Computed values

r²SCAN+rVV10 run on C6H9IS3 (space group P-1, #2) finished: effective mass m_n* for electrons 5° away from the a axis = 1.8 mₑ, m_e* at 25° from the (010) plane normal = 8.9 mₑ, effective electron mass at 12° to the [1−1−1] direction = 14 mₑ
r²SCAN run on Sr2CuUS5 (space group Cmc21, #36) finished: m_e* along a = 5.0 mₑ, m_e* along c = 9.8 mₑ
r²SCAN run on K2AgAsO4 (space group I-4, #82) finished: in-plane (ab) electron effective mass = 0.45 mₑ, m_e* along c = 0.48 mₑ
r²SCAN+rVV10 run on Sr3Ga2Sb4 (space group C2/c, #15) finished: m_e* along b = 0.26 mₑ, effective electron mass at 2° to the c direction = 0.49 mₑ, effective mass of electrons at an angle of 2° to the normal of the (100) plane = 0.65 mₑ
r²SCAN+rVV10 run on SiAsTe3 (space group R-3) finished: in-plane (ab) electron effective mass = 0.15 mₑ, m_e* along c = 0.38 mₑ
r²SCAN run on Na2TiS3 (space group C2/m, #12) finished: m_e* along a = 1.6 mₑ, m_e* along b = 2.5 mₑ, m_e* (⊥ ab) = 7.7 mₑ
r²SCAN run on TlAgMoO5 (space group C2/c) finished: effective electron mass at 6° to the c direction = 0.49 mₑ, effective mass of electrons at an angle of 6° to the normal of the (100) plane = 2.9 mₑ, m_e* along b = 3.8 mₑ
r²SCAN run on LiBa4CuO4(CO3)2 (space group I-42m) finished: in-plane (ab) electron effective mass = 1.5 mₑ
r²SCAN run on Rb3Y3PuO8 (space group R-3m, #166) finished: in-plane (ab) electron effective mass = 5.2 mₑ
r²SCAN run on CdAl2B28 (space group P1) finished: effective electron mass at 23° to the [1−11] direction = 0.57 mₑ, effective electron mass at 7° to the [10−1] direction = 0.72 mₑ, m_e* at 18° from the (010) plane normal = 1.8 mₑ
r²SCAN+rVV10 run on WMoTeSe3 (space group P-6m2, #187) finished: in-plane (ab) electron effective mass = 0.51 mₑ
r²SCAN+rVV10 run on Ba2InTaS6 (space group P21/c, #14) finished: m_e* along b = 0.49 mₑ, effective mass of electrons at an angle of 6° to the normal of the (100) plane = 0.51 mₑ, effective electron mass at 6° to the c direction = 0.54 mₑ
r²SCAN run on Ba2Lu2O5 (space group Ima2) finished: m_e* along c = 0.51 mₑ, m_e* along a = 0.58 mₑ, m_e* along b = 0.59 mₑ
r²SCAN+rVV10 run on LaAgTe2 (space group P2/m) finished: effective electron mass at 21° to the [10−1] direction = 0.28 mₑ, effective electron mass at 15° to the [101] direction = 0.53 mₑ, m_e* along b = 0.70 mₑ
r²SCAN run on RuIn3 (space group P42/mnm, #136) finished: in-plane (ab) electron effective mass = 1.7 mₑ, m_e* along c = 0.79 mₑ
r²SCAN run on NaLiLa2S4 (space group Imma) finished: m_e* along b = 0.63 mₑ, m_e* along a = 0.64 mₑ, m_e* along c = 0.66 mₑ
r²SCAN+rVV10 run on KCmSiS4 (space group P21, #4) finished: effective mass m_n* for electrons 9° away from the a axis = 9.2 mₑ, effective mass of electrons at an angle of 9° to the normal of the ab plane = 22 mₑ
r²SCAN+rVV10 run on SrSn2Se3 (space group Immm, #71) finished: m_e* along b = 0.069 mₑ, m_e* along a = 0.67 mₑ, m_e* along c = 0.68 mₑ
r²SCAN+U run on KMnCl3 (space group Pnma, #62) finished: m_e* along b = 1.3 mₑ, m_e* along c = 1.3 mₑ, m_e* along a = 1.3 mₑ
r²SCAN run on Ra2CdB6O12 (space group R-3, #148) finished: in-plane (ab) electron effective mass = 0.56 mₑ, m_e* along c = 0.40 mₑ
r²SCAN+rVV10 run on HoYGeI2 (space group P3m1, #156) finished: in-plane (ab) electron effective mass = 0.24 mₑ, m_e* along c = 1.3 mₑ
r²SCAN run on NaS3 (space group P21/c) finished: m_e* along b = 0.39 mₑ, effective mass of electrons at an angle of 13° to the normal of the ab plane = 0.90 mₑ, effective mass m_n* for electrons 13° away from the a axis = 3.2 mₑ
r²SCAN+rVV10 run on Sr2SiSe2S2 (space group P21/m) finished: m_e* along b = 0.48 mₑ, effective electron mass at 2° to the c direction = 0.96 mₑ, effective mass of electrons at an angle of 2° to the normal of the (100) plane = 2.3 mₑ
r²SCAN+rVV10 run on K3Er3NpS8 (space group R-3m, #166) finished: in-plane (ab) electron effective mass = 2.9 mₑ
r²SCAN+rVV10 run on Rb3Sr2NpSe6 (space group C2/m) finished: m_e* along a = 1.3 mₑ, m_e* along b = 21 mₑ
r²SCAN+rVV10 run on Na4BiH (space group C2/m, #12) finished: effective mass m_n* for electrons 18° away from the a axis = 0.29 mₑ, m_e* along b = 0.37 mₑ, effective mass of electrons at an angle of 18° to the normal of the ab plane = 1.0 mₑ
r²SCAN+U run on manganotapiolite (MnTa2O6) finished: in-plane (ab) electron effective mass = 3.4 mₑ, m_e* along c = 0.99 mₑ
r²SCAN+rVV10 run on RbTlSe3 (space group Cmc21, #36) finished: m_e* along a = 0.24 mₑ, m_e* along c = 0.55 mₑ, m_e* along b = 7.3 mₑ
r²SCAN+rVV10 run on HgInAlTe4 (space group I-4, #82) finished: in-plane (ab) electron effective mass = 0.15 mₑ, m_e* along c = 0.27 mₑ
r²SCAN run on Cs2RbPu3F12 (space group R-3m, #166) finished: in-plane (ab) electron effective mass = 36 mₑ
r²SCAN run on KAuO2 (space group Pmmm, #47) finished: m_e* along a = 0.53 mₑ, m_e* along c = 0.75 mₑ, m_e* along b = 3.4 mₑ
r²SCAN+rVV10 run on BaMnSe2 (space group P21/c) finished: m_e* along b = 3.4 mₑ, effective electron mass at 13° to the [10−1] direction = 5.7 mₑ, effective electron mass at 14° to the [101] direction = 11 mₑ